rhombohedral FePd (R3̄m, #166) / PBE / total magnetic moment per atom: 1.64 μB per atom; vs expt.: FePd (disordered fcc, Fm-3m): saturation moment per atom = 1.5 μB (298 K, atomically disordered)
orthorhombic PrMnCo (Ima2, #46), biaxially strained by +2.4% in the (001) plane / PBE (remark: doubtful) / total magnetic moment per atom: 0.02 μB per atom
monoclinic KLiMn₃O₆ (C2, #5), 4 GPa / PBE+U / total magnetic moment per atom: 0.27 μB per atom
cubic AlVO₃ (Pm3̄m, #221) / vdW-DF / total magnetic moment per atom: 0.40 μB per atom
tetragonal Co₂NiAl (I4/mmm, #139) / revPBE / total magnetic moment per atom: 0.76 μB per atom
orthorhombic VAsCl (Amm2, #38) / rVV10 / total magnetic moment per atom: 0.00 μB per atom
cubic Ni₇Au (Fm3̄m, #225), same cell size and shape as CuNi₇ / revPBE / total magnetic moment per atom: 0.49 μB per atom
cubic NaLiV₄O₈ (F4̄3m, #216), same cell size and shape as NaLiTi₄O₈ / AM05 / total magnetic moment per atom: 0.42 μB per atom